Calculated properties

N₂O* dissociation to NO* + N* on CH₂CHCHCH₂/Mo(110) with 1.8 CH₂CHCHCH₂ species/nm² (1.12 nm² cell) was studied in RPBE//rev-vdW-DF2 (remark: the layer rearranges into a lower form than its reference; the layer has a lower arrangement that the search missed; the layer rearranges into a higher form than its reference, and a lower one may exist), where its Ea of the reverse step, with the products adsorbed apart as the reference equals 2.62 eV.